First-principles data

Cu (space group Fm-3m), in shear on (001) along [110], other stresses relaxed by r²SCAN -> d(Cu–Cu) (most elongated Cu–Cu bond, shear strain γ = 0%) 2.527 Å, d(Cu–Cu) (most elongated Cu–Cu bond, shear strain γ = 1.4%) 2.540 Å, d(Cu–Cu) (most elongated Cu–Cu bond, shear strain γ = 3.5%) 2.562 Å, d(Cu–Cu) (most elongated Cu–Cu bond, shear strain γ = 7%) 2.603 Å, d(Cu–Cu) (most elongated Cu–Cu bond, shear strain γ = 10.5%) 2.648 Å, d(Cu–Cu) (most elongated Cu–Cu bond, shear strain γ = 14%) 2.696 Å